DFT results

We ran PBEsol+SOC on titanium [Pm-3n] and found that its near-Fermi-level density of states (DOS, window half-width ≈ 0.2 eV) is 2.403 states/eV per atom, its largest single-site spin moment (m_max) is 0.410 Bohr magnetons and its magnitude of the largest atomic orbital magnetic moment is 0.006 Bohr magnetons.
When Y2ZrO2 [I4/mmm] is calculated with MS1, the near-Fermi-level density of states (DOS, window half-width ≈ 0.2 eV) is 0.873 states/eV per atom.
When Al1 Ba1 Ga2 Zn1 [I-4m2] is calculated with DFT-HSE06, the near-Fermi-level density of states (DOS, window half-width ≈ 0.2 eV) is 0.277 states/eV per atom.
We ran MS0 on Ni3P2 [P-4m2] (on the lattice of Rh3P2) and found that its near-Fermi-level density of states (DOS, window half-width ≈ 0.2 eV) is 0.702 states/eV per atom.
We ran DFT-PBEsol on Co2 Mo1 Ti1 [I4/mmm] and found that its near-Fermi-level density of states (DOS, window half-width ≈ 0.2 eV) is 1.121 states/eV per atom and its ⟨vF⟩ is 3.308 10⁵ m/s.
When Nb2 Ru5 [R-3m] is calculated with GAM, the near-Fermi-level density of states (DOS, window half-width ≈ 0.2 eV) is 1.317 states/eV per atom.
When In3 S4 [C2/m] (in the unit cell of Bi3S4) is calculated with vdW-DF-cx, the near-Fermi-level density of states (DOS, window half-width ≈ 0.2 eV) is 0.195 states/eV per atom.
When Cr2 V3 [R-3m] (in the unit cell of V3Mo2) is calculated with DFT-r2SCAN, the near-Fermi-level density of states (DOS, window half-width ≈ 0.2 eV) is 1.139 states/eV per atom.
When Mo6 Nb1 [R-3m] (under biaxial strain of +1.2% in the (0001) plane) is calculated with DFT-PBEsol, the near-Fermi-level density of states (DOS, window half-width ≈ 0.2 eV) is 0.530 states/eV per atom, the strain-induced change in total energy is 5.128 meV per atom and the average of the two in-plane principal stresses (tension taken as positive) is 4.716 GPa.
We ran DFT-PBEsol on Cu2 P4 Si1 Sn1 [I-4] and found that its near-Fermi-level density of states (DOS, window half-width ≈ 0.2 eV) is 0.483 states/eV per atom, its G_VRH is 20.89 GPa, its isotropic Young's modulus in the Voigt–Reuss–Hill (VRH) scheme is 58.25 GPa, its c11 is 102.9 GPa, its c12 is 90.94 GPa and its c13 is 79.87 GPa.
We ran WC on Mn1 Rh2 Y1 [P4/mmm] and found that its near-Fermi-level density of states (DOS, window half-width ≈ 0.2 eV) is 0.553 states/eV per atom, its ⟨vF⟩ is 3.861 10⁵ m/s, its electron spin polarization in an energy window around EF is 34.68 %, its largest single-site spin moment (m_max) is 3.685 Bohr magnetons, its magnetocrystalline anisotropy energy (positive for an easy axis) is -0.073 meV per atom and its volumetric magnetocrystalline anisotropy Kmc (positive for easy axis, negative for easy plane) is -0.723 MJ/m³.
When Co2 Ga4 Ni1 Y1 [R-3m] (uniaxial [0001] strain of -0.5%) is calculated with DFT-PBEsol, the near-Fermi-level density of states (DOS, window half-width ≈ 0.2 eV) is 0.575 states/eV per atom, the strain-induced change in total energy is 0.159 meV per atom and the axial stress under uniaxial loading (tensile positive) is -0.712 GPa.
We ran AM05 on Pt1 Rh4 Si2 [R-3m] (in the unit cell of Rh4NiSi2) and found that its near-Fermi-level density of states (DOS, window half-width ≈ 0.2 eV) is 0.604 states/eV per atom.
We ran DFT-r2SCAN on C2 Fe1 Sc1 [Amm2] (+1.6% biaxial (001) strain at constant perpendicular cell length) and found that its near-Fermi-level density of states (DOS, window half-width ≈ 0.2 eV) is 0.482 states/eV per atom, its ⟨vF⟩ is 2.641 10⁵ m/s, its electron spin polarization in an energy window around EF is -55.63 % and its largest single-site spin moment (m_max) is 1.793 Bohr magnetons.
We ran TM on Zr2BiN [P63/mmc] (on the lattice of Zr2InN) and found that its near-Fermi-level density of states (DOS, window half-width ≈ 0.2 eV) is 0.524 states/eV per atom.
When LaPdAl5 [P4/mmm] is calculated with vdW-DF3-opt1, the near-Fermi-level density of states (DOS, window half-width ≈ 0.2 eV) is 0.416 states/eV per atom, the G_VRH is 52.79 GPa, the isotropic Young's modulus in the Voigt–Reuss–Hill (VRH) scheme is 130.3 GPa, the c11 is 168.5 GPa, the c12 is 30.57 GPa and the c13 is 41.35 GPa.
When NbFeAs [P-62m] is calculated with HISS (remark: not the ground state), the near-Fermi-level density of states (DOS, window half-width ≈ 0.2 eV) is 0.365 states/eV per atom, the electron spin polarization in an energy window around EF is 16.45 % and the largest single-site spin moment (m_max) is 2.648 Bohr magnetons.
When Se6 Ta1 Ti2 [C2/m] (under biaxial strain of -3.6% in the (001) plane) is calculated with optB88-vdW, the near-Fermi-level density of states (DOS, window half-width ≈ 0.2 eV) is 0.442 states/eV per atom.
When ScHfIrCo [F-43m] (+1% biaxial strain in the (110) plane) is calculated with MS-PBEl, the near-Fermi-level density of states (DOS, window half-width ≈ 0.2 eV) is 0.330 states/eV per atom, the ⟨vF⟩ is 4.863 10⁵ m/s, the electron spin polarization in an energy window around EF is 63.31 % and the largest single-site spin moment (m_max) is 1.408 Bohr magnetons.
We ran DFT-PBEsol on Cs1 Cu2 Rb3 Sn2 [Pm] (+1% biaxial (010) strain at constant perpendicular cell length) and found that its near-Fermi-level density of states (DOS, window half-width ≈ 0.2 eV) is 0.708 states/eV per atom, its strain-induced change in total energy is 0.568 meV per atom and its average of the two in-plane principal stresses (tension taken as positive) is 0.297 GPa.
When Ga3 Ti1 Zr2 [P4/mmm] is calculated with DFT-HSE06, the near-Fermi-level density of states (DOS, window half-width ≈ 0.2 eV) is 0.665 states/eV per atom.
We ran DFT-HSE06 on Fe3 Ga1 Zn2 [P4/mmm] (remark: doubtful) and found that its near-Fermi-level density of states (DOS, window half-width ≈ 0.2 eV) is 0.256 states/eV per atom and its electron spin polarization in an energy window around EF is -24.23 %.
When Ge1 In2 La2 [Cmcm] is calculated with DFT-PBEsol, the near-Fermi-level density of states (DOS, window half-width ≈ 0.2 eV) is 0.617 states/eV per atom.
We ran DFT-PBEsol on Cd6 La1 Sc1 [P4/mmm] (under biaxial strain of +0.8% in the (001) plane) and found that its near-Fermi-level density of states (DOS, window half-width ≈ 0.2 eV) is 0.404 states/eV per atom, its strain-induced change in total energy is 0.516 meV per atom and its average of the two in-plane principal stresses (tension taken as positive) is 0.416 GPa.
We ran DFT-HSE06 on bcc aluminum (at a pressure of 5 GPa) and found that its near-Fermi-level density of states (DOS, window half-width ≈ 0.2 eV) is 0.341 states/eV per atom and its ⟨vF⟩ is 18.47 10⁵ m/s.
We ran DFT-r2SCAN on Nb3 Ta3 W2 [Imm2] (at a pressure of 8 GPa) and found that its near-Fermi-level density of states (DOS, window half-width ≈ 0.2 eV) is 0.983 states/eV per atom.
When Al4 Co1 Cu1 Ni2 [P4mm] is calculated with DFT-r2SCAN, the near-Fermi-level density of states (DOS, window half-width ≈ 0.2 eV) is 0.292 states/eV per atom, the electron spin polarization in an energy window around EF is 12.05 %, the G_VRH is 88.28 GPa, the isotropic Young's modulus in the Voigt–Reuss–Hill (VRH) scheme is 224.8 GPa, the c11 is 231.8 GPa and the c12 is 137.7 GPa.
We ran LDA (VWN) on Mo1 W1 [Cmm2] and found that its near-Fermi-level density of states (DOS, window half-width ≈ 0.2 eV) is 0.582 states/eV per atom.
We ran r²SCAN-L on Ta2 W3 [R-3m] (under uniaxial strain of -4.5% in the [0001] direction, other dimensions fixed) and found that its near-Fermi-level density of states (DOS, window half-width ≈ 0.2 eV) is 0.518 states/eV per atom, its strain-induced change in total energy is 50.30 meV per atom and its axial stress under uniaxial loading (tensile positive) is -22.70 GPa.
We ran HSEsol on IrMn8 [I4/mmm] (remark: not the ground state; doubtful) and found that its near-Fermi-level density of states (DOS, window half-width ≈ 0.2 eV) is 0.844 states/eV per atom.
We ran WC on Au3 In1 [I4/mmm] and found that its near-Fermi-level density of states (DOS, window half-width ≈ 0.2 eV) is 0.317 states/eV per atom and its ⟨vF⟩ is 10.60 10⁵ m/s.
When Co1 Fe2 Ni1 [P4/mmm] (-4.5% biaxial (110) strain at constant perpendicular cell length) is calculated with DFT (LDA), the near-Fermi-level density of states (DOS, window half-width ≈ 0.2 eV) is 1.044 states/eV per atom, the ⟨vF⟩ is 2.621 10⁵ m/s, the electron spin polarization in an energy window around EF is -73.27 % and the largest single-site spin moment (m_max) is 2.670 Bohr magnetons.